Simulation summary

Ca2NbN3 (calcium niobium nitride) (Cmc21), neutral H at an interstitial site, 36-atom supercell, elemental reference states by r2SCAN → formation energy 1.5 eV
Rh3Bi2S2 (R-3m), neutral Bi vacancy (6-fold site), 28-atom cell, from the pure elements by PET-OMat-S (machine-learned potential) → formation energy 1.3 eV
Si1 Sn1 (Fmmm), neutral H at an interstitial site, 32-atom simulation cell, Sn-rich chemical potentials by PBEsol → formation energy 0.3 eV
IrCo5Al2 (Amm2), neutral Co-on-Al antisite (site 1 of 2), 32-atom cell, from the pure elements by vdW-DF2 (remark: doubtful: it includes the strain energy of another functional's geometry) → formation energy 0.9 eV
Cd6 S1 Te5 (P3m1), neutral F at an interstitial site, 36-atom supercell, elemental reference states by r2SCAN → formation energy -2.1 eV
P2 Sb1 Sr4 (I-42d), neutral P vacancy, 28-atom supercell, elemental reference states by HSE06 (remark: doubtful: it includes the strain energy of another functional's geometry) → formation energy -0.6 eV
Ca2HgI4 (R-3m), neutral Ca-on-I antisite (site 1 of 2), 28-atom cell, from the pure elements by rVV10 → formation energy 4.4 eV
As6 Ga7 P1 (R3m), neutral antisite Ga on the As sublattice (site 6 of 6), 42-atom supercell, elemental reference states by vdW-DF3-opt1 (remark: doubtful: it includes the strain energy of another functional's geometry) → formation energy 1.8 eV
Nb3Bi intermetallic (Pm-3n), neutral Bi vacancy, 32-atom simulation cell, Bi-rich chemical potentials by PET-MAD-S 1.6 (machine-learned potential) → formation energy 3.6 eV
GaAl5PAs5 (R3), neutral As vacancy (site 1 of 3), 24-atom cell, from the pure elements by r2SCAN → formation energy 4.6 eV
SrCa3Zn8 intermetallic (P3m1), neutral Zn vacancy (site 2 of 4), 36-atom supercell, elemental reference states by PBEsol → formation energy 1.5 eV
Cd3 Pb1 Se3 Te1 (Pmm2), neutral Cd vacancy (next to 2 Se and 2 Te), 32-atom supercell, elemental reference states by PBEsol → formation energy 2.1 eV